Within DFT-r2SCAN, one impact of a neutral 15 eV Ar atom on Cl-terminated Si0.5Ge0.5(100)-(2×1) (one Cl per dimer atom) (incident along the normal, aimed at a point 0.1 Å from the highest Si atom, on a line that passes 0.64 Å from Cl 1.9 Å above the top and 0.10 Å from Si at the top, slab at 0 K, at the moment of the greatest force on the projectile) (remark: not checked against measurements; one trajectory, not a mean) is found to have a potential energy referenced to the undisturbed surface and a distant projectile of 7.25 eV.
Within r2SCAN+rVV10 on r2SCAN geometries, one impact of a neutral 25 eV Xe atom on non-crystalline SiO2 with Si-CH3 groups at 4.1 per nm² (incident along the normal, aimed at a point 0.1 Å from the highest Si atom, on a line that passes 1.28 Å from H 1.7 Å above the top and 1.40 Å from C 0.8 Å above the top, slab at 0 K, at the moment of the greatest force on the projectile) (remark: not checked against measurements; one trajectory, not a mean; a learned potential made the glass) is found to have a potential energy referenced to the undisturbed surface and a distant projectile of 10.12 eV.